First-principles data

Ni [Fm-3m], F–vacancy complex, ferromagnetic, F with 9 Ni neighbors by RPBE (remark: rough, from a coarse k-mesh) => relaxation volume 2.0 Å³
4H-SiC [P63mc], Al on Si's site, in its lowest form at each charge by HSE06 (remark: not checked against measurements) => relaxation volume (charge -1, Fermi level at the valence band top) 3.8 Å³, relaxation volume (charge -1, Fermi level at the conduction band bottom) 3.4 Å³, slope of the formation energy with tensile biaxial strain in the (001) plane (charge -1, Fermi level at the valence band top) -68 meV/%, slope of the formation energy with tensile strain under uniaxial stress along [100] (charge -1, Fermi level at the valence band top) -27 meV/%
HfZrO4 [Pc], Sb on Hf's site, an ordered alloy, in its lowest form at each charge by HSE06 (remark: not checked against measurements) => relaxation volume (charge +1, Fermi level at the valence band top) 1.7 Å³, relaxation volume (charge +1, Fermi level at the conduction band bottom) 3.4 Å³, slope of the formation energy with tensile biaxial strain in the (001) plane (charge +1, Fermi level at the valence band top) -48 meV/%, slope of the formation energy with tensile strain under uniaxial stress along [100] (charge +1, Fermi level at the valence band top) -79 meV/%
cubic Y2O3 [Ia-3], Hf on Y's site, in its lowest form at each charge by r²SCAN (remark: not checked against measurements) => relaxation volume (charge +1, Fermi level at the valence band top) -8.1 Å³, relaxation volume (charge +1, Fermi level at the conduction band bottom) -3.8 Å³, slope of the formation energy with tensile biaxial strain in the (001) plane (charge +1, Fermi level at the valence band top, minimum over orientations) 70 meV/%, slope of the formation energy with tensile biaxial strain in the (001) plane (charge +1, Fermi level at the valence band top, maximum over orientations) 79 meV/%, slope of the formation energy with tensile strain under uniaxial stress along [110] (charge +1, Fermi level at the valence band top, minimum over orientations) 13 meV/%, slope of the formation energy with tensile strain under uniaxial stress along [110] (charge +1, Fermi level at the valence band top, maximum over orientations) 43 meV/%
Au [Fm-3m], Mn(Au) defect by r²SCAN (remark: the same calculation in PBEsol missed its lab check) => relaxation volume -1.8 Å³, slope of the formation energy with tensile biaxial strain in the (111) plane 9 meV/%, slope of the formation energy with tensile strain under uniaxial stress along [100] 1 meV/%
Ca1 Si2 [R-3m], O(i) defect by r²SCAN => relaxation volume (192-site supercell) 5.3 Å³, distance from the defect atom to the nearest Si atom 1.66 Å, Bader charge of the O defect atom -1.64 e
β-Ga2O3 [C2/m], N(O)–Li(i) center, ground-state structure at each charge state q by r²SCAN (remark: not checked against measurements) => relaxation volume (charge 0) 9.3 Å³, slope of the formation energy with tensile biaxial strain in the (001) plane (charge 0) -210 meV/%, slope of the formation energy with tensile strain under uniaxial stress along [100] (charge 0) -125 meV/%
C [Fd-3m], Al(i) defect, minimum-energy geometry along the jump path by PBEsol (remark: the same calculation in r2SCAN missed its lab check) => relaxation volume (charge +3, Fermi level at the valence band top) 14.5 Å³, relaxation volume (charge +3, Fermi level at the conduction band bottom) 17.0 Å³